Computed values

When a (001) slab of NaCl-type PuAs (11.5 Å thick layer) is calculated with r²SCAN (remark: doubtful: it includes the strain energy of another functional's geometry), the surface formation energy is 0.69 J/m2.
We ran PBEsol on La2Ni (space group C2/m) and found that its DOS near EF (about ±0.4 eV) is 1.185 states/eV per atom.
We ran PET-OMAD-S (machine-learned potential) on Sn substituting for W (14-fold site) in W (space group Pm-3n) (1 in 32) and found that its substitution energy is 1.95 eV.
When Cu substituting for Pt in Ca3Pt6PdB2 (space group C2/m) (1 in 18) is calculated with PET-MAD-S 1.6 (machine-learned potential), the substitution energy is 1.18 eV.
When CsCuSe (space group Cmcm) is calculated with HISS+SOC, the computed smallest direct gap is 3.042 eV and the harmonic average of the effective mass of holes over crystal directions is 0.865 m_e.
We ran TM on half-Heusler MnPtSn (space group F-43m) and found that its net spin moment is 1.24 Bohr magnetons per atom. Experimentally, it has a saturation moment per atom of 1.17 μB (C1b).
When FeGeOSe (space group Pca2_1) is calculated with r2SCAN+rVV10 (remark: not the ground state), the mean atomic volume is 18.3 Å³ per atom.
When a (100) slab of Rh2PtIn (space group I4/mmm) (6.0 Å thick layer) is calculated with r2SCAN+SOC, the workfunction is 4.88 eV.
We ran BLYP on a Bi dopant on a Sb site in Pd2SbTe3 (space group P-3) (1-in-6 replacement) (remark: doubtful: it includes the strain energy of another functional's geometry) and found that its substitution energy is -0.07 eV.
We ran DSH on SbTeBr (space group P3m1) and found that its computed electronic band gap is 1.40 eV.
We ran PBEsol on PuIn3 (space group Pm-3m) and found that its DOS near EF (about ±0.4 eV) is 1.558 states/eV per atom and its highest spin moment of any atom is 5.210 μ_B.
We ran HSEsol on a (110) slab of ScPt5Zn4 (space group P4/mmm) (8.2 Å thick layer) (remark: doubtful: it includes the strain energy of another functional's geometry) and found that its surface formation energy is 1.83 J/m2.
We ran PBEsol+DMFT on a neutral Ir vacancy in CrIrPt2 (space group P4/mmm) (32-site supercell) and found that its largest long-lived d-shell local moment in the paramagnetic state is 2.672 μ_B and its max. instantaneous d moment is 3.175 μ_B.
We ran HSE06+D3 on a free-standing 2D crystal of ordered SnS0.4Se1.6 (space group C2/m) (1L nanosheet) and found that its E_vac − E_CBM is 4.99 eV.
When a (10-10) slab of TaRu5 (space group P-62m) (16.4 Å thick layer) is calculated with AM05, the computed electronic band gap is 0.00 eV.
We ran MACE-MPA-0 (machine-learned potential) on H substituting for O in UO2 (space group Fm-3m) (1 in 16) and found that its substitution energy is 4.78 eV.